Calculated properties

Calculations on one extra H2O molecule (intact or dissociated into two OH groups) in a-InGaZnO4 (cooling rate 270 K/ps) (at a site beside a void where it rests at charge 0 as two hydroxyls, with O bonded to Ga at 1.88 Å, In at 2.14 Å, and O bonded to Ga at 1.90 Å, In at 2.24 Å) with HISS (remark: a learned potential made the glass; not checked against measurements, and a related check on crystals missed; one site in one model; includes a lasting rearrangement of the glass) yield an energy of two hydroxyls relative to the intact molecule of -0.46 eV.